Simulation summary

uranium cobalt germanide (UCo2Ge2) (I4/mmm, No. 139), +2.4% biaxial strain parallel to (001) by PBEsol (remark: without LO-TO splitting) => highest-frequency Γ mode without LO–TO splitting 295 cm^-1
MnGaAl3 (Imma), -0.75% biaxial strain in the (001) plane by optPBE-vdW => average DOS within approximately ±0.2 eV of the Fermi level 0.427 states/eV per atom, spin polarization near the Fermi level -1.96 %, maximum local spin moment 0.566 μ_B
LiLa2TaO6 (P21/c), +2.4% shear strain between [100] and [010] by r2SCAN+SOC => total energy per atom referenced to zero strain 1.127 meV/atom, shear stress 1.165 GPa
Ge3Sb2Se3Te3 (R3m, No. 160) by SCAN => average DOS within approximately ±0.4 eV of the Fermi level 0.212 states/eV per atom
intermetallic Cu2InBi (Pmm2, No. 25) by HSE06 => lowest q = 0 optical phonon frequency ν_opt (minus sign if imaginary) -35.18 cm^-1
vanadium molybdenum bromide (VMoBr6) (R-3, No. 148) by MVS => net spin moment 0.6 μB per atom
molybdenum fluoride (MoF6) (Im-3m, No. 229), at 6 gigapascals by LDA => single-crystal elastic constant C11 195.4 GPa, single-crystal elastic constant C12 13.69 GPa, single-crystal elastic constant C44 -16.46 GPa
tin selenide (SnSe) (P2_1/m, No. 11), uniaxial ε_[100] = -3%, ε⊥ = 0 by r2SCAN+rVV10 => total energy per atom referenced to zero strain 2.846 meV/atom, uniaxial stress σ (positive in tension) -1.235 GPa